First-principles data

## VAl12 in Im-3, neutral Al vacancy, 52-atom cell
PBEsol results
density of states within about 0.4 eV of the Fermi energy: 0.546 states/eV per atom
largest atomic spin magnetic moment: 0.000 μB

## PdNiP, (100)-oriented film, thickness ≈ 14 Å, indices referred to the ordered cell, Co substituted for the outermost Ni
HSE06 results
calculated band-gap energy: 0.00 eV

## BaCa3Sb2O in No. 107
LDA results
bulk modulus B_0: 46 GPa

## Cu2HfSe2Te in P-1, As substituting for Se (next to 3 Cu and 1 Hf), 1 in 8
HSE06 results
remark: doubtful: it includes the strain energy of another functional's geometry
substitution energy: 2.05 eV

## SrSb2 in No. 11, La_Sr, on 1 of 8 sublattice sites
HSE06 results
remark: doubtful: it includes the strain energy of another functional's geometry
substitution energy: -0.33 eV

## In2Ga2N3As in No. 156, (11-20) facet, slab thickness = 5.3 Å
PBEsol results
ionization potential (IP): 5.14 eV

## LaCu2InGe in No. 129, (1 0 0) facet, slab thickness = 8.5 Å
PBEsol results
work function Φ: 3.98 eV

## nine-layer rhombohedral BaRuO3, F_O (site 2 of 2), on 1 of 18 sublattice sites
r2SCAN+D3(BJ)-ATM results
density of states within about 0.4 eV of the Fermi energy: 0.544 states/eV per atom

## ordered GaAs0.5Sb0.5 in No. 1, Sn_Ga (site 4 of 4), on 1 of 16 sublattice sites
r²SCAN results
remark: doubtful
substitution energy: 1.28 eV

## Pb2HfRuO6 in I4/m
PBEsol+DMFT results
max. long-lived d moment (PM state): 1.664 μB
instantaneous d-shell moment (maximum over sites): 2.024 μB

## Ca3In12Sn in P4/mmm, Pb substituting for In (site 3 of 5), 1 in 24
HSE06 results
substitution energy: 0.00 eV

## Fe2Co3 in No. 166, (0001) facet, slab thickness = 4.0 Å
HSE06 results
work function Φ: 3.96 eV